Simulation summary

formula & space group & case & experimental value & theory & remark & result \\
\hline
BaO6PbZr2 & Amm2 & neutral vacant oxygen site (VO) (3-fold site), 30-atom cell, from the pure elements & - & SCAN & doubtful: it includes the strain energy of another functional's geometry & formation energy 5.39 eV \\
C3NbTa2 & P-3m1 & (10-10) surface, 5.5 Å film & - & GGA-PBE & - & density of states within about 0.2 eV of the Fermi level 0.378 states/eV per atom \\
SSb2SeTe & R3m & two-dimensional structure, 3 layers & - & HSE06@PBE & - & calculated band gap 0.61 eV \\
fluorite-type CoSi2 & Fm-3m & (111) surface, 9.2 Å film & - & GGA-PBEsol & - & density of states within about 0.2 eV of the Fermi level 0.657 states/eV per atom \\
pyrite-type As2Ni & - & (001) surface, 5.8 Å film & - & GGA-PBE & doubtful & density of states within about 0.2 eV of the Fermi level 0.218 states/eV per atom \\
ordered Sn0.5Ge0.5 & R-3m & - & - & PET-OMAD-S (machine-learned potential) & - & volume 28.8 Å³ per atom \\
KI & Pm-3m & (110) surface, 9.2 Å film & KI (Fm-3m): electron affinity 1.1 eV & PBEsol+D3 & - & electron affinity 2.16 eV \\
AlO6ScY2 & R3 & - & - & LDA & - & volume 11.7 Å³ per atom \\
NNb & I4_1md & (110) surface, 7.1 Å film & - & HSE06 & - & ionization energy 2.97 eV \\
ordered Si0.25Ge0.75 & P-4m2 & bismuth substituting for silicon (BiSi), 1 in 8 & - & optB88-vdW & - & calculated widest gap near the Fermi level 0.207 eV; calculated gap between filled and empty levels 0.000 eV \\
GaIn6Sb & P-6m2 & neutral interstitial hydrogen atom (H_i), 24-atom cell, from the pure elements & - & GGA-PBE & - & formation energy 0.48 eV \\
BiSbSe4Sn & - & germanium substituting for bismuth (GeBi) in a sheet, 1 in 4 & - & PBE+D3(BJ) & - & calculated widest gap near the Fermi level 0.323 eV; calculated gap between filled and empty levels 0.000 eV \\
Pb4SnSe5 & I4/mmm & - & - & PET-MAD-S 1.6 (machine-learned potential) & - & lowest optical phonon at the zone centre (negative if imaginary) -65.72 cm⁻¹ \\
GeSb2SeTe3 & - & neutral tellurium antisite on the selenium site (TeSe) in a sheet, 28-atom cell & - & GGA-PBE & doubtful & ionization energy 4.32 eV \\
AlGa4N6Y & P3m1 & carbon substituting for nitrogen (CN) (site 6 of 6), 16.7% C & - & PBE0 & doubtful & calculated widest gap near the Fermi level 0.827 eV; net spin moment of the cell 0.360 μB; largest spin moment on one atom 0.149 μB \\
B2 CoHf & - & (110) surface, 11.0 Å film & - & rev-vdW-DF2 & not the ground state; doubtful: it includes the strain energy of another functional's geometry & surface energy 1.90 J/m² \\
ordered InSb0.25As0.75 & P-43m & tin substituting for antimony (SnSb), 1 in 4 & - & GGA-PBE & - & calculated gap between filled and empty levels 0.000 eV \\
AuGa & Pnma & (001) surface, 12.7 Å film & - & rVV10 & doubtful: it includes the strain energy of another functional's geometry & surface energy 0.99 J/m² \\
wurtzite CuI & P63mc & neutral H interstitial, 36-atom cell, I-rich & - & GGA-PBEsol & - & formation energy 0.77 eV \\
IrO4Ti & P2_1/c & - & - & GGA-PBEsol & - & shortest distance between two atoms 1.936 Å \\
half-Heusler LiPZn & - & (110) surface, 10.2 Å film & - & WC & - & ionization energy 4.02 eV \\
Ag2Mg & C2/m & neutral vacant silver site (VAg) (site 3 of 3), 36-atom cell, Ag-rich & - & GGA-PBE & - & formation energy 0.81 eV \\
C4MoSi3 & Cm & gallium substituting for silicon (GaSi) (site 5 of 6), 1 in 12 & - & MACE-MPA-0 (machine-learned potential) & - & substitution energy 1.25 eV \\
SnSi3O8 & Cmmm & neutral Si vacancy (site 1 of 2), 24-atom cell, from the pure elements & - & rSCAN & doubtful: it includes the strain energy of another functional's geometry & formation energy 14.09 eV \\